Relaxed structures from a DFT study of Au on Mo's site at the ⟨100⟩ edge dislocation in Mo (Im-3m)

They can include metastable forms and reference structures, such as a clean host or a free molecule. Learned potentials proposed many of the starting structures, and made any amorphous part.

The defect in the dipole's cell (AuMo587), relaxed in PBEsol with the first 380 atoms held:
588
Lattice="33.1361 0 0 0.0801 30.9729 2.2131 0 0 8.8525" pbc="T T T"
Mo 2.434 0.115 2.214
Mo 15.677 0.063 2.215
Mo 5.752 0.269 2.214
Mo 12.323 0.321 2.215
Mo 9.05 0.395 2.215
Mo 17.471 2.063 2.214
Mo 3.99 2.324 2.214
Mo 14.122 2.3 2.215
Mo 7.349 2.524 2.214
Mo 10.694 2.629 2.215
Mo 15.973 4.303 2.215
Mo 5.458 4.538 2.214
Mo 12.685 4.525 2.216
Mo 8.857 4.796 2.215
Mo 11.289 6.626 2.218
Mo 14.548 6.554 2.215
Mo 6.757 6.777 2.215
Mo 13.34 8.846 2.216
Mo 7.712 9.121 2.216
Mo 10.466 9.086 2.216
Mo 14.979 11.032 2.215
Mo 12.019 11.245 2.215
Mo 6.087 11.284 2.215
Mo 9.059 11.44 2.216
Mo 16.539 13.212 2.215
Mo 13.554 13.409 2.215
Mo 4.524 13.46 2.214
Mo 7.526 13.598 2.215
Mo 10.556 13.59 2.215
Mo 18.055 15.391 2.215
Mo 2.993 15.645 2.214
Mo 15.066 15.583 2.214
Mo 6.005 15.781 2.215
Mo 9.036 15.83 2.215
Mo 12.066 15.757 2.214
Mo 19.566 17.566 2.213
Mo 1.456 17.835 2.215
Mo 16.581 17.763 2.214
Mo 13.58 17.935 2.214
Mo 4.477 17.969 2.215
Mo 10.555 18.044 2.214
Mo 7.514 18.054 2.215
Mo 24.062 19.534 2.213
Mo 21.101 19.73 2.213
Mo 27.034 19.691 2.214
Mo 18.141 19.942 2.214
Mo 30.007 19.87 2.215
Mo 33.016 20.023 2.215
Mo 15.141 20.119 2.214
Mo 2.918 20.157 2.215
Mo 12.102 20.246 2.214
Mo 5.977 20.26 2.215
Mo 9.043 20.297 2.214
Mo 22.655 21.888 2.212
Mo 25.409 21.853 2.213
Mo 28.334 22.049 2.214
Mo 19.781 22.128 2.212
Mo 31.36 22.201 2.214
Mo 1.3 22.333 2.214
Mo 16.776 22.287 2.213
Mo 4.4 22.446 2.214
Mo 13.705 22.431 2.213
Mo 7.506 22.517 2.214
Mo 10.61 22.515 2.213
Mo 26.363 24.197 2.214
Mo 21.832 24.349 2.211
Mo 18.573 24.421 2.213
Mo 29.548 24.352 2.214
Mo 32.73 24.48 2.214
Mo 2.761 24.602 2.214
Mo 15.397 24.58 2.213
Mo 5.925 24.702 2.214
Mo 9.081 24.747 2.214
Mo 12.236 24.702 2.214
Mo 24.264 26.178 2.214
Mo 20.435 26.449 2.213
Mo 27.663 26.436 2.214
Mo 30.955 26.588 2.214
Mo 1.064 26.721 2.214
Mo 17.148 26.671 2.214
Mo 4.29 26.847 2.214
Mo 13.915 26.841 2.214
Mo 7.504 26.938 2.214
Mo 10.705 26.945 2.214
Mo 22.427 28.345 2.214
Mo 25.771 28.451 2.214
Mo 29.13 28.65 2.214
Mo 18.998 28.674 2.214
Mo 32.45 28.802 2.214
Mo 2.599 28.945 2.214
Mo 15.65 28.911 2.214
Mo 5.874 29.08 2.214
Mo 12.366 29.101 2.214
Mo 9.124 29.161 2.214
Mo 20.797 30.653 2.214
Mo 17.444 30.911 2.214
Mo 4.091 0.192 4.427
Mo 13.983 0.196 4.428
Mo 7.407 0.346 4.428
Mo 10.68 0.395 4.428
Mo 15.801 2.174 4.428
Mo 5.661 2.414 4.427
Mo 12.339 2.514 4.428
Mo 9 2.595 4.428
Mo 14.342 4.405 4.428
Mo 7.144 4.661 4.428
Mo 10.455 4.899 4.429
Mo 16.128 6.475 4.428
Mo 12.932 6.615 4.43
Mo 5.148 6.69 4.428
Mo 8.415 6.878 4.427
Mo 14.824 8.769 4.429
Mo 11.86 8.926 4.429
Mo 6.259 9.002 4.428
Mo 9.098 9.301 4.43
Mo 16.474 10.94 4.428
Mo 13.495 11.123 4.428
Mo 4.602 11.191 4.428
Mo 7.555 11.398 4.428
Mo 10.557 11.389 4.429
Mo 15.046 13.31 4.428
Mo 6.022 13.54 4.428
Mo 12.062 13.508 4.428
Mo 9.043 13.622 4.428
Mo 16.56 15.487 4.427
Mo 4.498 15.715 4.428
Mo 13.567 15.676 4.427
Mo 7.518 15.821 4.428
Mo 10.553 15.811 4.428
Mo 21.059 17.467 4.427
Mo 18.075 17.664 4.427
Mo 33.089 17.759 4.428
Mo 2.965 17.906 4.428
Mo 15.084 17.856 4.427
Mo 5.994 18.022 4.428
Mo 12.071 18.002 4.427
Mo 9.035 18.062 4.428
Mo 22.563 19.585 4.426
Mo 25.565 19.577 4.427
Mo 28.519 19.783 4.427
Mo 19.626 19.851 4.427
Mo 31.508 19.949 4.428
Mo 16.647 20.034 4.427
Mo 1.396 20.094 4.428
Mo 4.446 20.214 4.428
Mo 13.624 20.189 4.427
Mo 7.51 20.289 4.427
Mo 10.575 20.283 4.427
Mo 24.022 21.673 4.425
Mo 21.261 22.048 4.425
Mo 26.861 21.973 4.427
Mo 29.839 22.131 4.427
Mo 18.297 22.206 4.426
Mo 32.895 22.269 4.428
Mo 2.85 22.392 4.428
Mo 15.249 22.365 4.427
Mo 5.954 22.488 4.427
Mo 9.06 22.527 4.427
Mo 12.161 22.481 4.427
Mo 24.705 24.096 4.428
Mo 27.972 24.284 4.427
Mo 20.189 24.36 4.425
Mo 31.15 24.417 4.427
Mo 1.182 24.542 4.427
Mo 16.993 24.499 4.427
Mo 13.82 24.648 4.426
Mo 4.346 24.657 4.427
Mo 7.506 24.734 4.427
Mo 10.661 24.736 4.427
Mo 22.665 26.076 4.426
Mo 25.977 26.314 4.427
Mo 29.329 26.518 4.427
Mo 18.779 26.569 4.427
Mo 32.583 26.655 4.427
Mo 2.68 26.786 4.427
Mo 15.537 26.76 4.427
Mo 5.898 26.898 4.427
Mo 12.31 26.905 4.427
Mo 9.107 26.956 4.427
Mo 24.12 28.38 4.427
Mo 20.781 28.46 4.426
Mo 27.459 28.56 4.428
Mo 30.798 28.727 4.428
Mo 17.319 28.801 4.427
Mo 0.96 28.874 4.427
Mo 4.24 29.016 4.427
Mo 14.005 29.014 4.428
Mo 7.503 29.132 4.427
Mo 10.745 29.151 4.428
Mo 19.138 30.778 4.427
Mo 2.434 0.115 6.641
Mo 15.677 0.063 6.641
Mo 5.753 0.269 6.64
Mo 12.323 0.321 6.641
Mo 9.05 0.395 6.641
Mo 17.471 2.063 6.641
Mo 3.99 2.324 6.64
Mo 14.122 2.3 6.641
Mo 7.349 2.524 6.641
Mo 10.694 2.629 6.641
Mo 15.973 4.303 6.641
Mo 5.458 4.538 6.64
Mo 12.685 4.525 6.642
Mo 8.857 4.797 6.641
Mo 11.289 6.626 6.643
Mo 14.548 6.554 6.642
Mo 6.757 6.777 6.641
Mo 13.34 8.846 6.643
Mo 7.712 9.121 6.642
Mo 10.466 9.086 6.643
Mo 14.979 11.032 6.641
Mo 12.019 11.245 6.641
Mo 6.087 11.284 6.641
Mo 9.059 11.44 6.642
Mo 16.539 13.212 6.641
Mo 13.554 13.409 6.641
Mo 4.524 13.46 6.64
Mo 7.526 13.598 6.641
Mo 10.556 13.59 6.641
Mo 18.055 15.391 6.641
Mo 2.993 15.645 6.641
Mo 15.066 15.583 6.64
Mo 6.005 15.781 6.641
Mo 9.036 15.83 6.641
Mo 12.066 15.757 6.641
Mo 19.566 17.566 6.64
Mo 1.456 17.835 6.641
Mo 16.581 17.763 6.64
Mo 13.58 17.935 6.64
Mo 4.477 17.969 6.641
Mo 10.555 18.044 6.64
Mo 7.514 18.054 6.641
Mo 24.062 19.534 6.639
Mo 21.101 19.73 6.64
Mo 27.034 19.691 6.64
Mo 18.141 19.942 6.64
Mo 30.007 19.87 6.641
Mo 33.016 20.023 6.641
Mo 15.141 20.119 6.64
Mo 2.918 20.157 6.641
Mo 12.102 20.246 6.64
Mo 5.977 20.26 6.641
Mo 9.043 20.297 6.64
Mo 22.655 21.888 6.638
Mo 25.409 21.853 6.639
Mo 28.334 22.049 6.641
Mo 19.781 22.128 6.638
Mo 31.36 22.201 6.641
Mo 1.3 22.333 6.641
Mo 16.776 22.287 6.639
Mo 4.4 22.446 6.641
Mo 13.705 22.431 6.64
Mo 7.506 22.517 6.64
Mo 10.61 22.515 6.64
Mo 26.363 24.197 6.64
Mo 21.832 24.348 6.638
Mo 18.573 24.421 6.639
Mo 29.548 24.352 6.64
Mo 32.73 24.48 6.64
Mo 2.761 24.602 6.641
Mo 15.397 24.58 6.64
Mo 5.925 24.702 6.64
Mo 9.081 24.747 6.64
Mo 12.236 24.702 6.64
Mo 24.264 26.178 6.64
Mo 20.435 26.449 6.639
Mo 27.662 26.436 6.641
Mo 30.955 26.588 6.64
Mo 1.064 26.721 6.64
Mo 17.148 26.671 6.64
Mo 4.29 26.847 6.64
Mo 13.915 26.841 6.64
Mo 7.504 26.938 6.64
Mo 10.705 26.945 6.64
Mo 22.427 28.345 6.64
Mo 25.771 28.451 6.64
Mo 29.13 28.65 6.641
Mo 18.998 28.674 6.64
Mo 32.45 28.802 6.641
Mo 2.599 28.945 6.64
Mo 15.65 28.911 6.64
Mo 5.874 29.08 6.64
Mo 12.366 29.101 6.641
Mo 9.124 29.161 6.64
Mo 20.797 30.653 6.64
Mo 17.444 30.911 6.64
Mo 4.091 0.192 8.854
Mo 13.983 0.196 8.854
Mo 7.407 0.346 8.854
Mo 10.68 0.395 8.855
Mo 15.801 2.174 8.855
Mo 5.661 2.414 8.854
Mo 12.339 2.514 8.855
Mo 9 2.595 8.855
Mo 14.341 4.405 8.855
Mo 7.144 4.661 8.855
Mo 10.456 4.897 8.856
Mo 16.128 6.475 8.855
Mo 12.932 6.615 8.857
Mo 5.148 6.69 8.855
Mo 8.415 6.878 8.854
Mo 14.824 8.769 8.856
Mo 11.86 8.926 8.856
Mo 6.259 9.002 8.855
Mo 9.098 9.301 8.856
Mo 16.474 10.94 8.855
Mo 13.495 11.123 8.855
Mo 4.602 11.192 8.854
Mo 7.555 11.398 8.854
Mo 10.557 11.389 8.855
Mo 15.046 13.31 8.855
Mo 6.022 13.54 8.855
Mo 12.062 13.508 8.855
Mo 9.043 13.622 8.855
Mo 16.56 15.487 8.854
Mo 4.498 15.715 8.855
Mo 13.567 15.676 8.854
Mo 7.518 15.821 8.855
Mo 10.553 15.811 8.854
Mo 21.059 17.467 8.853
Mo 18.075 17.664 8.854
Mo 33.089 17.759 8.855
Mo 2.965 17.906 8.854
Mo 15.084 17.856 8.854
Mo 5.994 18.022 8.855
Mo 12.071 18.002 8.854
Mo 9.035 18.062 8.854
Mo 22.563 19.585 8.853
Mo 25.565 19.577 8.854
Mo 28.519 19.783 8.854
Mo 19.626 19.851 8.853
Mo 31.508 19.949 8.854
Mo 16.647 20.034 8.854
Mo 1.396 20.094 8.855
Mo 4.446 20.214 8.854
Mo 13.624 20.189 8.854
Mo 7.51 20.289 8.854
Mo 10.575 20.283 8.854
Mo 24.022 21.673 8.852
Mo 21.261 22.048 8.852
Mo 26.862 21.973 8.853
Mo 29.839 22.131 8.854
Mo 18.297 22.206 8.853
Mo 32.895 22.269 8.854
Mo 2.85 22.392 8.854
Mo 15.249 22.365 8.853
Mo 5.954 22.488 8.854
Mo 9.06 22.527 8.854
Mo 12.161 22.481 8.854
Mo 24.705 24.096 8.854
Mo 27.972 24.284 8.854
Mo 20.189 24.36 8.852
Mo 31.15 24.417 8.854
Mo 1.182 24.542 8.854
Mo 16.992 24.499 8.854
Mo 13.82 24.648 8.853
Mo 4.346 24.657 8.854
Mo 7.506 24.734 8.854
Mo 10.661 24.736 8.853
Mo 22.666 26.076 8.853
Mo 25.977 26.314 8.854
Mo 29.329 26.518 8.854
Mo 18.779 26.569 8.853
Mo 32.583 26.655 8.854
Mo 2.68 26.786 8.854
Mo 15.537 26.76 8.854
Mo 5.898 26.898 8.854
Mo 12.31 26.905 8.854
Mo 9.107 26.956 8.854
Mo 24.121 28.38 8.854
Mo 20.781 28.46 8.853
Mo 27.459 28.56 8.855
Mo 30.798 28.727 8.854
Mo 17.319 28.801 8.854
Mo 0.96 28.874 8.854
Mo 4.24 29.016 8.854
Mo 14.005 29.014 8.854
Mo 7.503 29.132 8.854
Mo 10.745 29.151 8.854
Mo 19.138 30.778 8.854
Mo 23.996 1.813 2.214
Mo 20.753 1.872 2.214
Mo 27.246 1.895 2.211
Mo 30.523 2.027 2.214
Mo 0.673 2.17 2.213
Mo 22.416 4.029 2.215
Mo 25.617 4.031 2.211
Mo 19.205 4.133 2.216
Mo 28.83 4.122 2.21
Mo 32.057 4.253 2.214
Mo 2.167 4.386 2.214
Mo 24.033 6.223 2.213
Mo 20.883 6.273 2.217
Mo 27.197 6.3 2.247
Mo 17.724 6.395 2.215
Mo 30.367 6.368 2.211
Mo 0.393 6.494 2.217
Mo 3.573 6.622 2.214
Mo 19.414 8.543 2.216
Mo 22.506 8.46 2.222
Mo 25.579 8.459 2.152
Mo 28.757 8.528 2.153
Mo 31.825 8.642 2.221
Mo 16.344 8.687 2.216
Mo 1.763 8.773 2.215
Mo 4.788 8.926 2.215
Mo 21.017 10.728 2.218
Mo 24.075 10.683 2.211
Mo 27.143 10.692 2.238
Mo 30.205 10.823 2.211
Mo 17.98 10.855 2.215
Mo 0.105 10.951 2.217
Mo 3.114 11.104 2.213
Mo 22.566 12.93 2.215
Mo 25.609 12.926 2.211
Mo 19.54 13.04 2.215
Mo 28.643 13.011 2.212
Mo 31.664 13.139 2.214
Mo 1.532 13.296 2.214
Mo 24.083 15.146 2.215
Mo 21.053 15.219 2.214
Mo 27.115 15.195 2.211
Mo 30.128 15.331 2.216
Mo 33.129 15.488 2.214
Mo 22.564 17.386 2.213
Mo 25.594 17.377 2.214
Mo 28.596 17.516 2.215
Mo 31.589 17.681 2.214
Mo 24.072 30.58 2.214
Mo 27.368 30.704 2.215
Mo 30.686 30.859 2.214
Mo 0.777 0.038 4.427
Mo 22.372 1.82 4.428
Mo 25.618 1.843 4.428
Mo 19.113 1.961 4.427
Mo 28.88 1.958 4.428
Mo 32.166 2.096 4.428
Mo 2.325 2.246 4.427
Mo 24.002 4.002 4.428
Mo 20.811 4.067 4.428
Mo 27.222 4.066 4.428
Mo 17.584 4.215 4.428
Mo 30.455 4.172 4.428
Mo 0.538 4.317 4.428
Mo 3.791 4.457 4.427
Mo 22.456 6.238 4.429
Mo 25.573 6.18 4.428
Mo 19.3 6.327 4.429
Mo 28.827 6.252 4.428
Mo 31.944 6.431 4.428
Mo 1.972 6.558 4.427
Mo 20.981 8.493 4.429
Mo 24.113 8.452 4.428
Au 27.168 8.463 4.426
Mo 17.877 8.609 4.429
Mo 30.22 8.582 4.428
Mo 0.205 8.705 4.428
Mo 3.276 8.845 4.428
Mo 22.545 10.695 4.428
Mo 25.582 10.745 4.428
Mo 19.496 10.785 4.428
Mo 28.698 10.815 4.428
Mo 31.725 10.884 4.428
Mo 1.613 11.024 4.428
Mo 24.077 12.929 4.427
Mo 21.048 12.973 4.428
Mo 27.127 12.968 4.428
Mo 18.036 13.117 4.428
Mo 30.163 13.084 4.428
Mo 0.033 13.217 4.427
Mo 3.028 13.376 4.427
Mo 22.565 15.169 4.427
Mo 25.603 15.155 4.427
Mo 19.551 15.299 4.428
Mo 28.622 15.261 4.427
Mo 31.631 15.411 4.428
Mo 1.494 15.567 4.427
Mo 24.077 17.354 4.427
Mo 27.098 17.435 4.427
Mo 30.093 17.597 4.428
Mo 22.44 30.577 4.427
Mo 25.714 30.627 4.428
Mo 29.029 30.781 4.428
Mo 32.344 30.934 4.426
Mo 23.996 1.813 6.641
Mo 20.753 1.871 6.641
Mo 27.247 1.895 6.645
Mo 30.522 2.027 6.641
Mo 0.673 2.17 6.641
Mo 22.416 4.029 6.642
Mo 25.617 4.031 6.646
Mo 19.206 4.133 6.641
Mo 28.83 4.122 6.646
Mo 32.057 4.253 6.642
Mo 2.167 4.386 6.64
Mo 24.033 6.223 6.644
Mo 20.882 6.273 6.639
Mo 27.197 6.3 6.609
Mo 17.724 6.395 6.642
Mo 30.367 6.368 6.644
Mo 0.393 6.494 6.639
Mo 3.573 6.622 6.641
Mo 19.413 8.543 6.641
Mo 22.506 8.46 6.636
Mo 31.825 8.642 6.635
Mo 16.344 8.687 6.641
Mo 1.763 8.773 6.64
Mo 4.788 8.926 6.639
Mo 21.017 10.728 6.639
Mo 24.075 10.683 6.645
Mo 27.143 10.693 6.618
Mo 30.205 10.824 6.645
Mo 17.98 10.855 6.642
Mo 0.105 10.952 6.638
Mo 3.113 11.104 6.641
Mo 22.566 12.93 6.641
Mo 25.608 12.927 6.644
Mo 19.54 13.04 6.641
Mo 28.642 13.011 6.644
Mo 31.664 13.139 6.641
Mo 1.532 13.296 6.64
Mo 24.083 15.146 6.64
Mo 21.054 15.219 6.641
Mo 27.115 15.195 6.643
Mo 30.128 15.331 6.64
Mo 33.129 15.488 6.641
Mo 22.564 17.386 6.641
Mo 25.594 17.377 6.64
Mo 28.596 17.516 6.641
Mo 31.589 17.681 6.642
Mo 24.07 30.578 6.641
Mo 27.368 30.705 6.641
Mo 30.688 30.856 6.641
Mo 25.58 8.459 6.703
Mo 28.756 8.528 6.704
Mo 0.778 0.037 8.854
Mo 22.374 1.822 8.854
Mo 25.617 1.839 8.854
Mo 19.114 1.961 8.854
Mo 28.881 1.956 8.854
Mo 32.163 2.099 8.854
Mo 2.324 2.247 8.853
Mo 24.014 4.016 8.855
Mo 20.81 4.069 8.854
Mo 27.222 4.097 8.854
Mo 17.582 4.214 8.854
Mo 30.44 4.186 8.854
Mo 0.539 4.319 8.854
Mo 3.793 4.456 8.854
Mo 22.461 6.24 8.855
Mo 25.618 6.233 8.855
Mo 19.3 6.325 8.855
Mo 28.772 6.308 8.855
Mo 31.937 6.433 8.854
Mo 1.971 6.557 8.853
Mo 24.041 8.447 8.855
Mo 20.958 8.493 8.855
Mo 27.167 8.487 8.855
Mo 17.872 8.609 8.855
Mo 30.291 8.583 8.854
Mo 0.228 8.706 8.854
Mo 3.281 8.844 8.854
Mo 22.548 10.691 8.854
Mo 25.613 10.695 8.854
Mo 19.497 10.786 8.855
Mo 28.674 10.769 8.854
Mo 31.724 10.88 8.854
Mo 1.613 11.026 8.854
Mo 24.086 12.915 8.854
Mo 27.127 12.936 8.854
Mo 21.049 12.973 8.854
Mo 18.036 13.119 8.855
Mo 30.156 13.071 8.854
Mo 0.031 13.216 8.854
Mo 3.028 13.379 8.853
Mo 22.567 15.165 8.854
Mo 25.603 15.155 8.853
Mo 19.553 15.299 8.854
Mo 28.622 15.262 8.854
Mo 31.629 15.409 8.854
Mo 1.493 15.567 8.854
Mo 24.078 17.352 8.853
Mo 27.098 17.436 8.853
Mo 30.093 17.596 8.855
Mo 22.44 30.577 8.854
Mo 25.714 30.627 8.853
Mo 29.029 30.781 8.854
Mo 32.344 30.934 8.855

The defect in the perfect supercell (AuMo251), relaxed in PBEsol with the first 46 atoms held:
252
Lattice="21.9088 0 0 10.9544 19.9182 0 0 0 8.8525" pbc="T T T"
Mo 10.954 2.213 0
Mo 10.954 6.639 0
Mo 9.39 8.853 0
Mo 12.519 8.853 0
Mo 15.649 8.853 0
Mo 20.344 11.066 0
Mo 23.474 11.066 0
Mo 26.604 11.066 0
Mo 21.909 13.279 0
Mo 21.909 17.705 0
Mo 10.954 0 2.213
Mo 10.954 4.426 2.213
Mo 9.39 6.639 2.213
Mo 12.519 6.639 2.213
Mo 7.825 8.853 2.213
Mo 10.954 8.853 2.213
Mo 14.084 8.853 2.213
Mo 18.779 11.066 2.213
Mo 21.909 11.066 2.213
Mo 25.039 11.066 2.213
Mo 20.344 13.279 2.213
Mo 23.474 13.279 2.213
Mo 21.909 15.492 2.213
Mo 10.954 2.213 4.426
Mo 10.954 6.639 4.426
Mo 9.39 8.853 4.426
Mo 12.519 8.853 4.426
Mo 15.649 8.853 4.426
Mo 20.344 11.066 4.426
Mo 23.474 11.066 4.426
Mo 26.604 11.066 4.426
Mo 21.909 13.279 4.426
Mo 21.909 17.705 4.426
Mo 10.954 0 6.639
Mo 10.954 4.426 6.639
Mo 9.39 6.639 6.639
Mo 12.519 6.639 6.639
Mo 7.825 8.853 6.639
Mo 10.954 8.853 6.639
Mo 14.084 8.853 6.639
Mo 18.779 11.066 6.639
Mo 21.909 11.066 6.639
Mo 25.039 11.066 6.639
Mo 20.344 13.279 6.639
Mo 23.474 13.279 6.639
Mo 21.909 15.492 6.639
Mo 6.244 0 -0.001
Mo 9.387 0 0
Mo 15.665 0 -0.001
Mo 18.819 0 0
Mo 7.826 2.213 -0.001
Mo 14.082 2.212 0
Mo 17.208 2.215 0
Mo 1.606 2.273 0
Mo 20.301 2.272 0
Mo 3.14 4.441 0
Mo 6.26 4.429 0
Mo 9.39 4.426 0
Mo 12.519 4.426 0
Mo 15.648 4.429 -0.001
Mo 18.769 4.442 -0.001
Mo 4.697 6.644 0
Mo 7.827 6.64 -0.001
Mo 14.082 6.64 -0.001
Mo 17.21 6.644 0
Mo 23.472 6.639 0
Mo 6.26 8.85 -0.001
Mo 18.779 8.855 -0.001
Mo 21.909 8.853 -0.001
Mo 25.039 8.854 -0.001
Mo 7.824 11.065 0
Mo 10.954 11.066 0
Mo 14.084 11.065 0
Mo 17.213 11.067 -0.001
Mo 12.519 13.28 0
Mo 15.653 13.275 -0.001
Mo 18.781 13.279 0
Mo 25.036 13.278 0
Mo 10.954 15.483 0
Mo 17.215 15.49 0
Mo 20.344 15.492 -0.001
Mo 23.473 15.492 0
Mo 12.563 17.648 0
Mo 31.256 17.646 -0.001
Mo 18.78 17.707 -0.001
Mo 25.037 17.706 0
Mo 28.163 17.703 0
Mo 4.702 0.001 2.205
Mo 7.827 0.001 2.211
Mo 14.082 0 2.213
Mo 17.207 0 2.208
Mo 3.137 2.219 2.216
Mo 6.262 2.214 2.21
Mo 9.389 2.213 2.214
Mo 12.518 2.213 2.213
Mo 15.646 2.215 2.211
Mo 18.772 2.219 2.217
Mo 21.909 2.184 2.18
Mo 4.695 4.427 2.214
Mo 7.825 4.427 2.213
Mo 14.084 4.427 2.212
Mo 17.214 4.427 2.213
Mo 20.345 4.431 2.217
Mo 23.473 4.431 2.217
Mo 6.261 6.641 2.213
Mo 15.648 6.641 2.213
Mo 18.778 6.641 2.211
Mo 21.908 6.639 2.215
Mo 25.039 6.64 2.212
Mo 17.214 8.855 2.214
Mo 20.344 8.853 2.212
Mo 23.474 8.853 2.212
Mo 26.604 8.855 2.214
Mo 6.259 11.062 2.213
Mo 9.389 11.066 2.213
Mo 12.519 11.066 2.213
Mo 15.649 11.065 2.214
Mo 7.824 13.279 2.212
Mo 10.955 13.28 2.216
Mo 14.086 13.279 2.211
Mo 17.215 13.278 2.213
Mo 26.603 13.277 2.213
Mo 9.389 15.488 2.217
Mo 12.517 15.489 2.218
Mo 15.648 15.493 2.213
Mo 18.78 15.492 2.212
Mo 25.038 15.491 2.212
Mo 28.167 15.492 2.213
Mo 10.953 17.735 2.181
Mo 14.091 17.701 2.216
Mo 17.217 17.705 2.211
Mo 20.344 17.705 2.213
Mo 23.473 17.705 2.214
Mo 26.601 17.705 2.21
Mo 29.727 17.7 2.216
Mo 1.602 0.001 2.269
Mo 20.302 0 2.273
Mo 0 0.001 4.425
Mo 3.151 0.001 4.423
Mo 6.262 0 4.425
Mo 9.39 0 4.425
Mo 12.518 0 4.427
Mo 15.646 0.001 4.426
Mo 18.757 0 4.427
Mo 1.563 2.221 4.426
Mo 4.694 2.213 4.425
Mo 7.825 2.214 4.426
Mo 14.083 2.214 4.426
Mo 17.216 2.213 4.426
Mo 20.347 2.222 4.424
Mo 3.129 4.429 4.426
Mo 6.26 4.427 4.425
Mo 9.39 4.427 4.426
Mo 12.518 4.427 4.425
Mo 15.648 4.428 4.426
Mo 18.779 4.429 4.426
Mo 21.909 4.407 4.425
Mo 4.696 6.642 4.426
Mo 7.825 6.64 4.426
Mo 14.084 6.64 4.426
Mo 17.214 6.641 4.426
Mo 20.344 6.642 4.425
Mo 23.474 6.643 4.425
Mo 6.26 8.851 4.426
Mo 18.779 8.853 4.426
Mo 21.908 8.854 4.426
Mo 25.038 8.851 4.426
Mo 7.825 11.067 4.426
Mo 10.955 11.065 4.426
Mo 14.084 11.067 4.426
Mo 17.213 11.068 4.426
Mo 9.389 13.276 4.426
Mo 12.518 13.278 4.426
Mo 15.649 13.279 4.426
Mo 18.779 13.279 4.426
Mo 25.038 13.278 4.426
Mo 28.167 13.276 4.426
Mo 10.954 15.512 4.426
Mo 14.083 15.49 4.426
Mo 17.215 15.492 4.425
Mo 20.345 15.492 4.426
Mo 23.473 15.491 4.426
Mo 26.603 15.491 4.426
Mo 29.734 15.49 4.426
Mo 12.516 17.698 4.426
Mo 15.646 17.706 4.425
Mo 18.779 17.705 4.426
Mo 25.038 17.704 4.425
Mo 28.169 17.706 4.426
Mo 31.299 17.698 4.425
Mo 1.608 0.002 6.578
Mo 4.702 0.001 6.642
Mo 7.827 0 6.638
Mo 14.081 0 6.64
Mo 17.207 0 6.646
Mo 20.305 0 6.58
Mo 3.136 2.219 6.635
Mo 6.262 2.214 6.641
Mo 9.39 2.213 6.638
Mo 12.519 2.213 6.638
Mo 15.646 2.214 6.641
Mo 18.772 2.218 6.635
Mo 4.696 4.427 6.639
Mo 7.826 4.427 6.64
Mo 14.083 4.426 6.639
Mo 17.215 4.427 6.639
Mo 20.346 4.43 6.633
Mo 23.474 4.431 6.634
Mo 6.261 6.641 6.639
Mo 15.648 6.642 6.638
Mo 18.777 6.641 6.64
Mo 21.908 6.639 6.636
Mo 25.039 6.639 6.64
Mo 17.214 8.855 6.637
Mo 20.344 8.853 6.639
Mo 23.474 8.854 6.639
Mo 26.604 8.855 6.639
Mo 6.26 11.062 6.638
Mo 9.389 11.066 6.64
Mo 12.519 11.066 6.64
Mo 15.649 11.065 6.638
Mo 7.824 13.279 6.64
Mo 10.955 13.28 6.636
Mo 14.085 13.278 6.64
Mo 17.215 13.278 6.638
Mo 26.602 13.277 6.638
Mo 9.39 15.488 6.634
Mo 12.518 15.489 6.634
Mo 15.649 15.492 6.638
Mo 18.779 15.492 6.64
Mo 25.038 15.491 6.639
Mo 28.168 15.492 6.638
Mo 14.091 17.701 6.634
Mo 17.216 17.704 6.64
Mo 20.345 17.705 6.638
Mo 23.474 17.705 6.638
Mo 26.601 17.705 6.641
Mo 29.726 17.7 6.635
Mo 21.909 2.184 6.67
Mo 10.954 17.736 6.671
Au -0.002 -0.001 8.848
Mo 3.09 0.001 8.851
Mo 12.522 0 8.852
Mo 4.7 2.216 8.851
Mo 21.909 4.436 8.851
Mo 20.344 6.639 8.851
Mo 9.391 13.28 8.852
Mo 28.166 13.274 8.851
Mo 14.094 15.477 8.852
Mo 26.603 15.49 8.852
Mo 29.723 15.478 8.852
Mo 15.655 17.704 8.851
